CaNi2As2 (space group P4/nmm), -1.5% biaxial strain in the (001) plane by r²SCAN (remark: doubtful: the k-mesh, or the interpolation on it, may be too coarse) -> density of states within about 0.2 eV of the Fermi energy 0.572 states/eV per atom
anti-ThCr2Si2-type Gd2BiO2, [001], [100] shear strain component = +1.5% by r²SCAN -> density of states within about 0.2 eV of the Fermi energy 0.127 states/eV per atom, spin polarization P close to the Fermi level -3.21 %, maximum local spin moment 6.913 μB, E_strained − E_unstrained 0.349 meV per atom, shearing stress 0.358 GPa
PtCu3Al4 (space group P4/mmm) by revTPSS -> density of states within about 0.2 eV of the Fermi energy 0.239 states/eV per atom
Ni2RhAl5 (space group Imm2) by PBEsol -> density of states within about 0.2 eV of the Fermi energy 0.313 states/eV per atom
CoNi2Sn (space group P4/mmm) by LDA -> density of states within about 0.2 eV of the Fermi energy 1.173 states/eV per atom, ⟨vF⟩ 1.627 10⁵ m/s, spin polarization P close to the Fermi level -52.37 %, maximum local spin moment 0.675 μB
Al2Y3 (space group P4/mmm), at a pressure of 6 GPa by LDA -> density of states within about 0.2 eV of the Fermi energy 0.669 states/eV per atom
IrMn2Al3 (space group P4/mmm) by PBEsol+SOC -> density of states within about 0.2 eV of the Fermi energy 0.674 states/eV per atom, maximum local spin moment 1.779 μB, largest absolute orbital contribution to an atom's magnetic moment 0.041 μB
FeCo3N (space group Pm-3m), ε_[110] = +2.4%, uniaxial by LDA (VWN) -> density of states within about 0.2 eV of the Fermi energy 0.865 states/eV per atom, spin polarization P close to the Fermi level -65.95 %, maximum local spin moment 3.019 μB
Sr2RuRhO6 (space group R-3) by TPSS -> density of states within about 0.2 eV of the Fermi energy 0.133 states/eV per atom, spin polarization P close to the Fermi level -11.05 %, maximum local spin moment 1.698 μB
L12 TiCo3, biaxially strained by -3% in the (110) plane by LDA -> density of states within about 0.2 eV of the Fermi energy 1.297 states/eV per atom, ⟨vF⟩ 2.532 10⁵ m/s, maximum local spin moment 0.000 μB, E_strained − E_unstrained 32.74 meV per atom, average of the two in-plane principal stresses (tension taken as positive) -17.02 GPa
TiVMo2N4 (space group P3m1), using the ZrVMo2N4 cell parameters by r²SCAN -> density of states within about 0.2 eV of the Fermi energy 0.492 states/eV per atom
Hf3Nb3Ir2 (space group Pmm2) by r²SCAN+D3(BJ)-ATM+SOC -> density of states within about 0.2 eV of the Fermi energy 0.791 states/eV per atom
InGaP2 (space group Cmmm) by HSE06 -> density of states within about 0.2 eV of the Fermi energy 0.310 states/eV per atom
AgAlSe2 (space group I4/mcm) by PBEsol -> density of states within about 0.2 eV of the Fermi energy 0.023 states/eV per atom
α-Sr2VO4 by r²SCAN -> density of states within about 0.2 eV of the Fermi energy 0.291 states/eV per atom, spin polarization P close to the Fermi level 97.96 %, maximum local spin moment 0.997 μB
MoFe4Au (space group F-43m), +2% biaxial strain in (001), no Poisson relaxation by TM (remark: doubtful) -> density of states within about 0.2 eV of the Fermi energy 0.631 states/eV per atom, spin polarization P close to the Fermi level 12.21 %, maximum local spin moment 1.968 μB
AgInSn (space group C2/m), ε_[001] = +2%, uniaxial by PBEsol -> density of states within about 0.2 eV of the Fermi energy 0.451 states/eV per atom
W8Co (space group I4/mmm), on the lattice of V8Co by r²SCAN -> density of states within about 0.2 eV of the Fermi energy 0.604 states/eV per atom, spin polarization P close to the Fermi level 10.39 %, maximum local spin moment 1.589 μB
Ba2AuAg3Ge4 (space group P-4m2) by AM05 -> density of states within about 0.2 eV of the Fermi energy 0.483 states/eV per atom
CaIrIn2 (space group Cmcm) by PBEsol -> density of states within about 0.2 eV of the Fermi energy 0.463 states/eV per atom
W3Mo2Ru3 (space group Pm), at a pressure of 20 GPa by r²SCAN -> density of states within about 0.2 eV of the Fermi energy 0.893 states/eV per atom
Ta2GaC MAX phase (space group P63/mmc) by GAM -> density of states within about 0.2 eV of the Fermi energy 0.344 states/eV per atom
MoIrCu2Al2 (space group Fmm2) by HSE06 -> density of states within about 0.2 eV of the Fermi energy 0.445 states/eV per atom
Co2PdNi4 (space group I4mm) by HSE06 -> density of states within about 0.2 eV of the Fermi energy 0.409 states/eV per atom, spin polarization P close to the Fermi level -48.74 %, maximum local spin moment 2.179 μB